When gaseous i-C3F7CN (name: heptafluoroisobutyronitrile) is calculated with binary-encounter-Bethe (BEB) theory on Hartree-Fock orbitals with an ωB97M-V threshold (remark: not checked against measurements), the total electron-impact ionization cross section at 15 eV is 0.122 Å², the total electron-impact ionization cross section at 20 eV is 0.920 Å², the total electron-impact ionization cross section at 30 eV is 4.32 Å², the total electron-impact ionization cross section at 50 eV is 8.96 Å², the total electron-impact ionization cross section at 70 eV is 11.1 Å² and the total electron-impact ionization cross section at 100 eV is 12.3 Å². We ran binary-encounter-Bethe (BEB) theory on Hartree-Fock orbitals with an ωB97M-V threshold on gaseous CF3NF2 (name: pentafluoromethylamine) (remark: not checked against measurements) and found that its total electron-impact ionization cross section at 15 eV is 0.112 Å², its total electron-impact ionization cross section at 20 eV is 0.430 Å², its total electron-impact ionization cross section at 30 eV is 2.36 Å², its total electron-impact ionization cross section at 50 eV is 5.09 Å², its total electron-impact ionization cross section at 70 eV is 6.45 Å² and its total electron-impact ionization cross section at 100 eV is 7.22 Å². We ran binary-encounter-Bethe (BEB) theory on Hartree-Fock orbitals with an ωB97M-V threshold on gaseous ReO3Cl (name: chlorotrioxorhenium) (remark: not checked against measurements; Hartree-Fock's electronic state may differ from DFT's) and found that its total electron-impact ionization cross section at 15 eV is 0.412 Å², its total electron-impact ionization cross section at 20 eV is 2.11 Å², its total electron-impact ionization cross section at 30 eV is 5.34 Å², its total electron-impact ionization cross section at 50 eV is 8.49 Å², its total electron-impact ionization cross section at 70 eV is 9.57 Å² and its total electron-impact ionization cross section at 100 eV is 9.85 Å². We ran binary-encounter-Bethe (BEB) theory on Hartree-Fock orbitals with an ωB97M-V threshold on gaseous GeF3(OH) (name: trifluoro(hydroxy)germane) (remark: not checked against measurements) and found that its total electron-impact ionization cross section at 15 eV is 0.0584 Å², its total electron-impact ionization cross section at 20 eV is 0.571 Å², its total electron-impact ionization cross section at 30 eV is 2.65 Å², its total electron-impact ionization cross section at 50 eV is 5.02 Å², its total electron-impact ionization cross section at 70 eV is 6.07 Å² and its total electron-impact ionization cross section at 100 eV is 6.58 Å². When gaseous TiF3Cl (name: chlorotrifluorotitanium) is calculated with binary-encounter-Bethe (BEB) theory on Hartree-Fock orbitals with an ωB97M-V threshold (remark: not checked against measurements; Hartree-Fock's electronic state may differ from DFT's), the total electron-impact ionization cross section at 15 eV is 0.389 Å², the total electron-impact ionization cross section at 20 eV is 1.54 Å², the total electron-impact ionization cross section at 30 eV is 4.18 Å², the total electron-impact ionization cross section at 50 eV is 6.80 Å², the total electron-impact ionization cross section at 70 eV is 7.80 Å² and the total electron-impact ionization cross section at 100 eV is 8.16 Å². We ran binary-encounter-Bethe (BEB) theory on Hartree-Fock orbitals with an ωB97M-V threshold on gaseous GaHFCl (name: chlorofluorohydridogallium) (remark: not checked against measurements) and found that its total electron-impact ionization cross section at 15 eV is 0.536 Å², its total electron-impact ionization cross section at 20 eV is 1.98 Å², its total electron-impact ionization cross section at 30 eV is 4.16 Å², its total electron-impact ionization cross section at 50 eV is 6.14 Å², its total electron-impact ionization cross section at 70 eV is 6.74 Å² and its total electron-impact ionization cross section at 100 eV is 6.79 Å². When gaseous CF3CH2CHF2 (name: 1,1,1,3,3-pentafluoropropane) is calculated with binary-encounter-Bethe (BEB) theory on Hartree-Fock orbitals with an ωB97M-V threshold (remark: not checked against measurements; its ionization threshold is unsure), the total electron-impact ionization cross section at 15 eV is 0.101 Å², the total electron-impact ionization cross section at 20 eV is 0.806 Å², the total electron-impact ionization cross section at 30 eV is 3.65 Å², the total electron-impact ionization cross section at 50 eV is 7.26 Å², the total electron-impact ionization cross section at 70 eV is 8.88 Å² and the total electron-impact ionization cross section at 100 eV is 9.69 Å². We ran binary-encounter-Bethe (BEB) theory on Hartree-Fock orbitals with an ωB97M-V threshold on gaseous TiF4(CO) (name: carbonyltetrafluorotitanium) (remark: not checked against measurements; its ionization threshold is unsure; Hartree-Fock's electronic state may differ from DFT's) and found that its total electron-impact ionization cross section at 15 eV is 0.0345 Å², its total electron-impact ionization cross section at 20 eV is 0.580 Å², its total electron-impact ionization cross section at 30 eV is 3.29 Å², its total electron-impact ionization cross section at 50 eV is 6.36 Å², its total electron-impact ionization cross section at 70 eV is 7.78 Å² and its total electron-impact ionization cross section at 100 eV is 8.55 Å². When gaseous CrOF3 (name: trifluorooxochromium) is calculated with binary-encounter-Bethe (BEB) theory on Hartree-Fock orbitals with an ωB97M-V threshold (remark: not checked against measurements; its ionization threshold is unsure; Hartree-Fock's electronic state may differ from DFT's), the total electron-impact ionization cross section at 15 eV is 0.0502 Å², the total electron-impact ionization cross section at 20 eV is 0.421 Å², the total electron-impact ionization cross section at 30 eV is 2.33 Å², the total electron-impact ionization cross section at 50 eV is 4.61 Å², the total electron-impact ionization cross section at 70 eV is 5.68 Å² and the total electron-impact ionization cross section at 100 eV is 6.31 Å². When gaseous OsO4 (name: osmium tetroxide) is calculated with binary-encounter-Bethe (BEB) theory on Hartree-Fock orbitals with an ωB97M-V threshold (remark: not checked against measurements; its ionization threshold is unsure; Hartree-Fock's electronic state may differ from DFT's), the total electron-impact ionization cross section at 15 eV is 0.328 Å², the total electron-impact ionization cross section at 20 eV is 1.51 Å², the total electron-impact ionization cross section at 30 eV is 4.21 Å², the total electron-impact ionization cross section at 50 eV is 7.01 Å², the total electron-impact ionization cross section at 70 eV is 8.10 Å² and the total electron-impact ionization cross section at 100 eV is 8.53 Å². When gaseous GeHFCl2 (name: dichlorofluorogermane) is calculated with binary-encounter-Bethe (BEB) theory on Hartree-Fock orbitals with an ωB97M-V threshold (remark: not checked against measurements), the total electron-impact ionization cross section at 15 eV is 0.647 Å², the total electron-impact ionization cross section at 20 eV is 2.78 Å², the total electron-impact ionization cross section at 30 eV is 6.04 Å², the total electron-impact ionization cross section at 50 eV is 8.88 Å², the total electron-impact ionization cross section at 70 eV is 9.58 Å² and the total electron-impact ionization cross section at 100 eV is 9.43 Å². When gaseous PO2(OH) (name: hydroxodioxophosphorus) is calculated with binary-encounter-Bethe (BEB) theory on Hartree-Fock orbitals with an ωB97M-V threshold (remark: not checked against measurements), the total electron-impact ionization cross section at 15 eV is 0.267 Å², the total electron-impact ionization cross section at 20 eV is 1.25 Å², the total electron-impact ionization cross section at 30 eV is 3.34 Å², the total electron-impact ionization cross section at 50 eV is 5.48 Å², the total electron-impact ionization cross section at 70 eV is 6.29 Å² and the total electron-impact ionization cross section at 100 eV is 6.54 Å².